Simulation summary

| crystal | space group | system | method | remark | result |
|---|---|---|---|---|---|
| O6 Sb1 Sc1 Sr2 | - | (010) thin film, ca. 11 Å thick | HISS+SOC | - | CBM depth below vacuum 3.17 eV |
| rubidium manganese tribromide (RbMnBr3) | P63/mmc | - | DFT-PBEsol | not the ground state | ΔEf -1.28 eV atom⁻¹ |
| Sc2Pd2Ge3 | Cmcm | (110) surface, 7.8 Å film | DFT-r2SCAN | - | vacuum work function 3.55 eV |
| Al1 Ca3 Na3 Sb4 | P63mc | neutral H interstitial defect, vs. pure elements, 44 atoms/cell | DFT (LDA) | doubtful: it includes the strain energy of another functional's geometry | defect formation enthalpy ΔHf 0.77 eV |
| Bi1 Dy1 Pd1 | F-43m | Ag substitutional on Pd, substituted fraction x = 1/8 | DFT-HSE06 | doubtful: it includes the strain energy of another functional's geometry | substitutional energy -9.96 eV |
| C2 In1 Sn1 Ti4 | P-6m2 | neutral Ti-on-In antisite defect, supercell size: 32 atoms | DFT-PBEsol | - | electronic DOS in a window of about ±0.4 eV centered on the Fermi energy 0.554 states/eV per atom |
| C1 Ga1 Mn1 Mo1 | P63mc | B substitutional on C, substituted fraction x = 1/8 | DFT-r2SCAN | - | electronic DOS in a window of about ±0.4 eV centered on the Fermi energy 0.430 states/eV per atom; spin polarization near the Fermi level -26.34 %; cell spin magnetic moment 17.61 Bohr magnetons; maximum local spin moment 2.638 Bohr magnetons |
| dimercury sulfate (Hg2SO4) | P2/c | - | mBJ | - | electron band mass 0.46 m_0 |
| HgMgTe2 | R3m | (11-20) surface, 6.9 Å film | DFT-PBEsol | - | CBM depth below vacuum 3.98 eV |
| Fe11 Si1 | C2/m | - | PBEsol+DMFT | - | maximum PM-phase persistent d-shell moment 2.190 Bohr magnetons; maximum short-time (τ = 0) d-shell moment 2.536 Bohr magnetons |
| Al2 Ni6 Y3 | Im-3m | Zr substitutional on Y, substituted fraction x = 1/12 | PET-OMAD-S (machine-learned potential) | - | substitutional energy -0.01 eV |
| P1 Pd4 Si1(110) surface | I41/amd | 6.0 Å slab | DFT-r2SCAN | - | vacuum work function 4.63 eV |
| VNi | Cmmm | - | DFT-PBEsol | - | atomic volume 11.6 Å^3/atom |
| La1 Nb1 O6 Ti1 | C2 | N substitutional on O (site 2 of 6), substituted fraction x = 1/24 | AM05 | - | cell spin magnetic moment 1 Bohr magnetons; maximum local spin moment 0.566 Bohr magnetons |
| Ca1 Ge1 P1 Pd1 Rh1 | C2 | - | DFT-r2SCAN | - | electronic DOS in a window of about ±0.4 eV centered on the Fermi energy 0.548 states/eV per atom; energy of mixing ΔE_mix (reference states: CaRh2GeP and CaPd2GeP, both in space group I4mm) 42.42 meV atom⁻¹ |
| Br2 Cd1 O2 Pb2 | C2/m | - | r2SCAN+rVV10 | - | unit-cell parameter a 12.37 angstrom; b 3.880 angstrom; cell length c 7.970 angstrom; density ρ 7.459 g/cm^3; mean nearest-neighbour distance 2.400 angstrom; mean Br–neighbor distance (2 nearest neighbors) 2.867 angstrom |